Calculated properties

compound & space group & case & functional & result \\
\hline
RaCrS2 & P4/nmm & +4.5% biaxial strain in the (001) plane, other dimensions held & DFT-r2SCAN & magnetization M 1.00 μ_B/atom \\
Zn$_{2}$PbSrO$_{2}$S$_{2}$ & P3m1 & +2.4% strain along the [11-20] axis, no transverse cell relaxation & DFT-HSE06 & computed energy gap 3.26 eV \\
Be$_{2}$Cd$_{3}$S$_{5}$ & Imm2 & using the Cd$_{3}$Be$_{2}$Se$_{5}$ cell parameters & DFT-r2SCAN & average nearest-neighbor distance ⟨d$_{NN}$⟩ 2.358 Å; d$_{avg}$ (S site to first-shell neighbours) 2.278 Å \\
CoPt4Ni3 & I4/mmm & - & DFT-PBEsol & lattice parameter a 3.784 Å; c-axis lattice parameter 14.38 Å; mass density 16.38 g/cc; average nearest-neighbor distance ⟨d$_{NN}$⟩ 2.604 Å; shortest bond length from Pt to its first coordination sphere 2.604 Å; longest Pt bond length in the first coordination shell 2.676 Å \\
PtPdTi$_{10}$ & C2/m & - & DFT-r2SCAN & K$_{0}$ 134 GPa \\
FeIrCaP$_{2}$ & I-4m2 & - & DFT-r2SCAN & computed energy gap 0.00 eV \\
AlAuS$_{2}$ & P4$_{2}$/m & - & PET-MAD-S 1.6 (machine-learned potential) & lowest zone-center optical phonon frequency (negative if imaginary) 50.81 cm⁻¹ \\
CaGeTe$_{2}$ & P4/mmm & - & PET-MAD-S 1.6 (machine-learned potential) & lowest zone-center optical phonon frequency (negative if imaginary) -120.1 cm⁻¹ \\